Simulation summary

* In-Ga-O in the amorphous phase (In:Ga at. ratio 3:1), O atom (bonded to 2 In and 2 Ga; 3.84 Å from the defect) at interstitial H (charge -1; as H on metal; nearest metals Ga at 1.7 Å, In at 2.0 Å, Ga at 2.6 Å, In at 3.6 Å and Ga at 3.7 Å): r²SCAN (remark: not checked against measurements; a learned potential made the glass; usually not the lowest form at this charge; without the cell's charged background, about 0.2 eV higher per unit of positive charge; with the core hole its sign may differ) initial-state O 1s core-level binding energy shift relative to the O average in the defect-free film 0.27 eV, defect-induced initial-state shift in the O 1s binding energy of the same atom -0.12 eV